Within HISS, Ca incorporated on the Ga sublattice complexed with a Ga vacancy in β-gallium sesquioxide (C2/m) (Ga sites with 4 O ligands, mean bond length 1.84 Å, and 6 O ligands, mean bond length 2.00 Å, net spin moment 1 μB when the charge is +1 and 2 μB when it is 0) (remark: the same atoms are lower as another defect; the spin is unsure; may be a broken-symmetry spin state; the host also self-traps holes; such barriers missed their lab check, and real ones can be far lower) is found to have a classical hole trapping barrier from configuration-coordinate potential energy curves, defect charge 0 before capture of 0.02 eV and a Marcus-theory energy barrier to hole capture, initial charge 0 of 0.01 eV.
The reaction O-VO(OiPr)2* + H → O-VO(OiPr)* + iPrOH (ligand's removal by a hydrogen atom; following O-H* + VO(OiPr)3 → O-VO(OiPr)2* + iPrOH; the grafted V is bonded to one O of the surface) on low-cristobalite SiO₂(101) with 4.9 single silanol groups per square nanometre (1.63 nm² supercell) was studied in r2SCAN+rVV10, where its transition-state interatomic distance of the H–O bond made in the reaction equals 1.61 Å, its transition-state interatomic distance of the V–O bond broken in the reaction equals 1.78 Å and its lower bound on the magnitude of the imaginary frequency at the transition state equals 918 cm-1.
The band of the antisymmetric deformation of CH3 bonded to C (2 modes per cell) at the reacting site after the step O-H* + Ru(EtCp)(dmpd) → O-Ru(EtCp)* + Hdmpd (dmpd = 2,4-dimethylpentadienyl) on hydroxylated monoclinic HfO2(-111), with 2.3 terminal OH and 2.3 bridging OH per nm² (1.3 nm² cell) was studied in rev-vdW-DF2 (remark: such values missed their lab check in r2SCAN+rVV10; the product may have lower forms), where its intensity-weighted average harmonic wavenumber equals 1450 cm-1.
monoclinic (P21/c) ZrO2 with Y on 6.25% of the cation sites and Mo on 3.12% of the cation sites (stress-free, one quasi-random Zr29Y2MoO64 cell) was studied in r2SCAN+rVV10 (remark: not checked against measurements), where its energy relative to the polar o-phase (Pca2_1) equals -26.3 meV per formula unit.
The densely packed, square-faceted A step on the (111) facet of cobalt metal (Co) (Fm3̄m) (Co atom coordinated by 9 atoms within 2.94 Å, non-reconstructed (112) vicinal with single-height steps separating terraces of width 5.7 Å) was studied in DFT-PBEsol, where its outward relaxation perpendicular to the vicinal surface relative to the bulk-terminated position equals -0.06 Å, its average bond length change relative to bulk equals -1.2 %, its centroid of the occupied d-projected DOS with respect to E_F equals -2.11 eV and its magnetic moment on the atom equals 1.70 μ_B.
Vanadium incorporated on the Mg sublattice in magnesium monoxide (MgO) (M_tot = 0 μ_B at q = +3, M_tot = 1 μ_B at q = +2) was studied in DFT-r2SCAN, where its generalized coordinate change ΔQ, charge states +3/+2 equals 1.03 amu^½ Å and its largest atomic displacement between the +3 and +2 charge states equals 0.09 Å.
F trapped at a vacancy of Ti in RuTi (Pm-3m) (F next to 1 Ru and 4 Ti, one Ru atom moved from its own site to a site of Ti) was studied in RPBE on rescaled r2SCAN geometries (remark: not checked against measurements), where its vacancy trapping energy of interstitial fluorine neglecting zero-point energy (positive when trapping is favorable) equals 2.17 eV and its E_b(F–vacancy) for interstitial F (positive = bound, incl. r²SCAN ZPE) equals 2.17 eV.
A periodically ordered alloy containing 1 As_Ge per 16 Ge lattice sites in germanium (Ge) (Fd3̄m) (F4̄3m Ge₁₅As cell, zero net charge, [111] tensile loading, transverse and shear stresses relaxed) was studied in RPBE, where its true tensile stress at 15% strain equals 9.18 GPa, its true tensile stress at 17.5% strain equals 9.45 GPa, its true tensile stress at 18.8% strain equals 9.35 GPa and its true tensile stress at 20% strain equals 8.46 GPa.
gaseous InMeI (name: iodo(methyl)indium) was studied in binary-encounter-Bethe (BEB) theory on G0W0 levels//ωB97X-D3(BJ) (remark: not checked against measurements), where its total electron-impact ionization cross section at 8 eV equals 0.0431 Å², its total electron-impact ionization cross section at 10 eV equals 0.619 Å², its total electron-impact ionization cross section at 12 eV equals 2.13 Å², its total electron-impact ionization cross section at 15 eV equals 4.35 Å², its total electron-impact ionization cross section at 20 eV equals 7.51 Å² and its total electron-impact ionization cross section at 30 eV equals 11.2 Å².
Within DFT-r2SCAN, Ta migration by the vacancy mechanism in VN (P-6m2) (on V's site, paired with a vacancy of V) is found to have a Bader charge of Ta in the lowest-energy configuration of 2.03 e, a μ(Ta) in the lowest-energy state of 0 μ_B, a defect-induced volume change upon relaxation, lowest-energy state of 2.6 Å³ and a minimum Ta-N distance in the ground state of 2.07 Å.
Within r2SCAN+rVV10, Zn/1T-PtSe₂ monolayer (single adatom) (without surface reaction) (remark: this method missed its lab check) is found to have a −E_ads, relative to the free atom (positive for stable adsorption) of 0.34 eV.
Within RPBE//rev-vdW-DF2, the reaction Ir(MeCp)(chd)* → Ir(cyclo[C(CH2)CHCHCHCH])(chd)* + H* on Ir(111) precovered with 5.6 CO per nm² (1.61 nm² cell, chd: 1,3-cyclohexadiene) (remark: includes a transfer of charge that depends on the cell, and is probably overstated; the reactant is unbound in this method, so this means little) is found to have an activation energy from the adsorbed reactant of 1.12 eV.
An O atom (bonded to 3 In and 1 Zn; 2.80 Å from the defect) at interstitial H (charge -1; as a hydroxyl; nearest metals Zn at 2.4 Å, In at 2.5 Å, Zn at 2.7 Å, In at 2.8 Å and In at 3.0 Å) in amorphous In-Ga-Zn oxide (In:Ga:Zn = 4:1:1) was studied in LAK on r2SCAN geometries (remark: such values missed their lab check; a learned potential made the glass; it may ionize in a larger cell; metals trap two of the electrons, and in HSE06 such forms are almost never as stable as charge +1), where its oxygen-17 quadrupolar coupling C_Q equals 3.49 MHz.
a BaTiO₃-based perovskite alloy with 2 Sr on the Ba sublattice and 2 Zr on the Ti sublattice per 8 formula units (monoclinic Cm, one special quasirandom structure, stress-free, pseudocubic axes a ≤ b ≤ c) was studied in DFT (LDA) (remark: not checked against measurements; its symmetry isn't settled), where its lattice parameter a equals 3.966 Å, its lattice parameter b equals 3.966 Å, its lattice parameter c equals 4.039 Å, its volume per formula unit equals 63.54 Å³, its avg. ∠M–X–M (X = anion linking MX₆ octahedra) equals 173.2 degrees and its maximum deviation from 90° of the angles between lattice vectors equals 0.2 degrees.
Within DFT-r2SCAN, P21/c HfO₂ with 6.25% of the cations replaced by Sc and 6.25% by P (zero pressure, one Hf₂₈Sc₂P₂O₆₄ SQS) (remark: not checked against measurements) is found to have an energy relative to the polar o-phase (Pca2_1) of -76.4 meV per formula unit.
the reaction of HBr with Al(OH)₂(H₂O)–NHAl(OH)₂(H₂O) (model compound for AlN) that cleaves the Al–N linkage in aqueous solution (alternative to the most favorable pathway found, direct with no intermediate adduct, 3 additional explicit H₂O, 1 M preformed etchant complex) was studied in PBE0-D3(BJ)/SMD//B3LYP-D4 (remark: this method missed its lab check; the metal has fewer neighbors than in many solids, so may react far more easily than its film; the metal may hold too few waters; ωB97M-V's barriers on metals are below measured ones; forms with a further bridge, which can be much lower, were left out), where its Δ‡G at 25 °C (greatest increase from the reactants or any preceding local minimum) equals 69.1 kJ mol⁻¹.
Within CCSD(T)//ωB97X-D3(BJ), the gas-phase dissociation GaMe(OtBu) → GaMe + OtBu (remark: not checked against measurements) is found to have a bond strength (BDE, 0 K) of 2.47 eV.
Within harmonic transition-state theory on rev-vdW-DF2, HCOOH* dissociation to HCOO* and H* on the Ru(0001) surface at a Cp precoverage of 1.9 nm⁻² (supercell area of 1.59 nm²) (remark: this method missed its lab check on clean surfaces' barriers; any barrier to entering the layer is left out) is found to have a log10 of the reactive sticking probability at 300 °C, assuming no blocking by the layer of 0.0.
CH₃CH(CH₂)CH₃ ligand loss, Al(CH₃CH(CH₂)CH₃)F₂* → AlF₂* + CH₃CH(CH₂)CH₃*, on the Al/Ru-terminated (110) face of RuAl was studied in optB88-vdW//rev-vdW-DF2 (remark: this method puts whole depositions too far uphill), where its ΔE of reaction with adsorbates at infinite separation equals -0.15 eV.
Within HSE06-D3(BJ)//r2SCAN+rVV10, the etch step (*Si)2(*SiI)SiI + MeOH(g) → (*Si)2(*SiI)Si(OCH3) + HI(g) (MeOH replacing I) on Si(100)-(2×1), with one I on each dimer atom (1.18 nm² cell) (remark: not checked against measurements; includes the strain of a crowded layer) is found to have a binding energy of the reactant to the surface (negative if bound) of -0.25 eV, an E(separated products) − E(separated reactants) of 0.32 eV and an energy of the separated products relative to the separated reactants for the best site found of 0.22 eV.
Ru incorporated on the Si sublattice in 3C-carborundum (F4̄3m) (3C polytype, charge +1, spin 1/2, about D2d symmetry, nucleus: C with 3 Si at 1.90 to 1.92 Å and 1 Ru at 1.96 Å, 1.96 Å from the atom with the most spin, mean of 4 alike) was studied in DD-PBE0 on HSE06 geometries, where its A_iso(¹³C) equals -9.75 MHz, its dipolar part of the ¹³C hyperfine interaction, (A∥ − A_iso)/2 equals 4.03 MHz and its net unpaired spin inside the atomic Voronoi polyhedron equals 0.025 electrons.
Within PBEsol ΔSCF on r2SCAN+rVV10 geometries, a surface O atom (bonded to 2 Zn, and to B of the adsorbate; 0.1 Å below the adsorbate-free surface's top heavy atom) beside the adsorbed product of the step O-H* + O-BCl2* → (O)2BCl* + HCl (earlier: BCl3 binds at O-H and loses Cl as HCl) on a-InGaZnO₄ with OH coverage of 6.9 nm⁻² (coverage = 0.86/nm2) (remark: its lab check passed, but had no case like this; one small patch, and a learned potential made the glass; the surface is metastable, as it has a lower form; the product may have lower forms) is found to have a BE(O 1s) relative to E_vac of the surface prior to adsorption (single-line experimental calibration) of 535.91 eV and an O 1s core-level shift with respect to the substrate line of 1.27 eV.
Within r2SCAN+rVV10, In(CH3)3/IrO₂(110) (clean surface) (coverage 0.83 per nm², reacted: split into InCH3 (on Ir and O), CH3 (on O) and CH3 (on Ir), 2 In-C bonds opened) (remark: distant slab atoms move, so it may depend on the cell's size; the thin slab distorts) is found to have a Σq_Bader over the original adsorbate atoms of 1.31 e and an adsorption-induced work function change of -1.29 eV.
Be incorporated on the Hf sublattice in hafnium zirconate (HfZrO₄) (P1̄) (alloy with an ordered atomic arrangement) was studied in r2SCAN with HSE06 band edges + a polaron self-interaction correction (remark: the host's gap may be too narrow; the carriers probably lie mostly on the host's atoms), where its (-/2-) defect level above the top of the valence band equals 1.21 eV and its (-/2-) defect level below the bottom of the conduction band equals 4.17 eV.
Within DFT-HSE06, Fe incorporated on the Ga sublattice complexed with a N vacancy in gallium mononitride (GaN) (energetically preferred configuration in each charge state) (remark: not checked against measurements) is found to have a CTL (0/-1) referenced to the valence band edge, cell volume changed hydrostatically by -1.5% of 2.620 eV, a CTL (0/-1) referenced to the valence band edge, cell volume changed hydrostatically by +1.5% of 2.726 eV, a CTL (0/-1) referenced to the valence band edge, -2% in-plane biaxial strain on (001) of 2.699 eV, a CTL (0/-1) referenced to the valence band edge, +2% in-plane biaxial strain on (001) of 2.518 eV, an ε(0/-1) − E_VBM for the lowest-energy orientation under [100] uniaxial stress at -1% strain of 2.637 eV and an ε(0/-1) − E_VBM for the lowest-energy orientation under [100] uniaxial stress at +1% strain of 2.631 eV.
the reaction Sc(N(CH3)2)3* → Sc(N(CH3)2)2* + N(CH3)2* on Al/Sc-terminated Al3Sc(111) precovered with 15.3 Al per nm² (supercell area of 2.03 nm²) was studied in r2SCAN+rVV10//rev-vdW-DF2 (remark: the same calculation in rev-vdW-DF2 missed its lab check on clean surfaces' barriers; the surface itself rearranges; an adsorbed state may be short-lived; only an estimate, as no saddle converged), where its activation energy from the adsorbed reactant equals 1.30 eV.
Within DFT-PBEsol, the band of the bend of CH bonded to two C and two Mo (mixed with the C-C stretch of CH bonded to two C and two Mo; C-C stretch of CH bonded to two C and Mo; the 5th highest in wavenumber of 7 such; one mode per cell) at the reacting site before the step C5H5* → C5H4* + H* (earlier: Cp is adsorbed alone) on pristine Mo(110) slab (1.1 nm² surface cell) (remark: such values missed their lab check in r2SCAN+rVV10) is found to have a harmonic frequency of 973 cm-1.
Within DD-r2SCAN, Cu incorporated on the B sublattice in cubic boron monoarsenide (F4̄3m) (energetically preferred configuration in each charge state) (remark: not checked against measurements) is found to have a (-/2-) defect level above the top of the valence band of 1.02 eV, a pressure dependence of the (-1/-2) level above E_V, d(E_T − E_V)/dP of 1 meV/GPa and a d[E_C − ε(-1/-2)]/dP of -7 meV/GPa.
the aqueous cleavage of the Ga-O bond of Ga(OH)2(H2O)-OIn(OH)2(H2O) (a cluster model of an oxide of In, Ga, Zn or Sn, such as IGZO or ITO) by HF2⁻ (explicit solvation by 3 extra H2O, etchant conc. 1 M, alternate mechanism to the lowest found, via initial addition of the new ligand to the metal) was studied in LC-ωPBE-D3(BJ)/SMD//B3LYP-D4 (remark: this method missed its lab check; the metal has fewer neighbors than in many solids, so may react far more easily than its film; the metal may hold too few waters; ωB97M-V's barriers on metals are below measured ones; forms with a further bridge, which can be much lower, were left out), where its Δ‡G at 25 °C (greatest increase from the reactants or any preceding local minimum) equals 36.8 kJ mol⁻¹.
the aqueous cleavage of the Si-Si bond of Si(OH)3-SiH2SiH3 (a cluster model of silicon) by HF2⁻ (3 further explicit waters, etchant at 1 mol/L, an alternative to the lowest path found, associative path) was studied in ωB97M-V/SMD//B3LYP-D4 (remark: this method missed its lab check), where its Δ‡G at 25 °C (greatest increase from the reactants or any preceding local minimum) equals 51.3 kJ mol⁻¹.
Within DFT-PBEsol, the band of the Si-N stretch of NH bonded to Ru and Si (one mode per cell) at the reacting site after the step N-H* + RuCp2 → N-Ru(C5H5)* + CpH on β-Si₃N₄(0001) with NH₂ and NH coverages of 6.0 and 6.0 nm⁻² (1.5 nm² surface cell) (remark: such values missed their lab check in r2SCAN+rVV10; the product may have lower forms) is found to have a harmonic frequency of 871 cm-1.
Within r2SCAN with a full core hole, an O atom (of a hydroxyl; neighbours Ga at 1.87 Å (which has 4 O), Ga at 1.89 Å (5 O); H at 1.016 Å; 1.02 Å from the defect) at interstitial H (charge +1; as a hydroxyl; nearest metals Ga at 2.3 Å, Ga at 2.6 Å, In at 2.7 Å, Ga at 2.8 Å and In at 3.0 Å) in amorphous In-Ga-Zn oxide (In:Ga:Zn = 1:2:1) (1 eV broadening, energy scale calibrated to ZnO's measured peak) (remark: not checked against measurements; a learned potential made the glass) is found to have an O K-edge absorption cross section at the 1st of 2 peaks of 1.42 Mb and an O K-edge absorption cross section at the 2nd of 2 peaks of 0.39 Mb.